DFT results

With DFT (PBEsol), we obtain for a neutral Ga-on-P antisite (site 4 of 4) in Ga7AlP4As4 in R3m (48-atom cell) (remark: doubtful: the moment doesn't fit the electron count, so bands are partly filled on this k-mesh) a calculated widest gap in the density of states around EF of 0.315 eV and a calculated energy gap between occupied and unoccupied states of 0.000 eV.

Calculations on Se substituting for O (2-fold site) in CoVO4 in Cmcm (1 in 24) with HSE06 hybrid DFT yield a calculated widest gap in the density of states around EF of 1.673 eV and a calculated energy gap between occupied and unoccupied states of 1.673 eV.

Calculations on I substituting for Se (3-fold site) in a sheet of HfSe3 (1 in 48) with HSE06 hybrid DFT yield a calculated widest gap in the density of states around EF of 0.662 eV and a calculated energy gap between occupied and unoccupied states of 0.000 eV.

Calculations on an As substitutional on S (next to 4 Bi) in Bi2 S4 Sr1 in Cmcm, No. 63 (12.5% As) with B3PW91 yield a calculated widest gap in the density of states around EF of 0.936 eV, a calculated energy gap between occupied and unoccupied states of 0.936 eV, a total spin moment ms of the cell of 1 Bohr magnetons and a maximum local spin moment of 0.386 Bohr magnetons.

Calculations on As substituting for Se in a sheet of BeSe (12.5% As) with r²SCAN+D3(BJ) yield a calculated widest gap in the density of states around EF of 2.896 eV and a calculated energy gap between occupied and unoccupied states of 0.000 eV.

Calculations on a neutral Mg-on-Ga antisite (site 1 of 2) in MgGa2Se2Te2 in P1 (35-atom cell) with HSE06 hybrid DFT yield a calculated widest gap in the density of states around EF of 2.339 eV and a calculated energy gap between occupied and unoccupied states of 0.000 eV.

With HSE06 hybrid DFT, we obtain for K8BC7 in P2 (far pair) a calculated widest gap in the density of states around EF of 1.796 eV, a calculated energy gap between occupied and unoccupied states of 1.796 eV, a total spin moment ms of the cell of 2 Bohr magnetons, a maximum local spin moment of 0.173 Bohr magnetons and a pairwise interaction energy ΔE_int (positive = repulsive) of 0.008 eV.

Calculations on a neutral P-on-Al antisite in In3AlP3As in Pmm2 (32-atom cell) with HSE06 hybrid DFT yield a calculated widest gap in the density of states around EF of 0.656 eV and a calculated energy gap between occupied and unoccupied states of 0.656 eV.

With v2-sregTM, we obtain for a two-dimensional structure of Sb2 Sc2 Se3 Te3 a calculated widest gap in the density of states around EF of 0.890 eV and a calculated energy gap between occupied and unoccupied states of 0.890 eV.

Calculations on the neutral Br vacancy in a sheet of Br1 H1 I1 Y1 (36-atom cell) with r2SCAN meta-GGA yield a calculated widest gap in the density of states around EF of 2.080 eV and a calculated energy gap between occupied and unoccupied states of 1.093 eV.

With MS-B86bl, we obtain for Mg substituting for Ca (6-fold site) in Ca4PdO6 in R-3c (1 in 16) a calculated widest gap in the density of states around EF of 2.443 eV and a calculated energy gap between occupied and unoccupied states of 2.443 eV.

Calculations on Cs2SCl4Br2 in I4/mmm with DFT (PBEsol) yield a calculated widest gap in the density of states around EF of 1.854 eV and a calculated energy gap between occupied and unoccupied states of 1.854 eV.